Within rev-vdW-DF2, the reaction RuCl4* → RuCl3* + Cl* on Al-terminated RuAl(100) precovered with 4.7 C2H5 per nm² (1.07 nm² cell) (remark: the barrier may be too high, as the path starts above the reactants' lowest state; the layer rearranges into a higher form than its reference, and a lower one may exist) is found to have a Ru-Cl distance in the transition state (breaking bond) of 3.11 Å, a magnitude of the transition state's imaginary frequency (rigid slab) of 9 cm-1, a net Bader charge on the adsorbate in the transition state of -2.89 e and a zero-point correction to the forward barrier of -0.03 eV.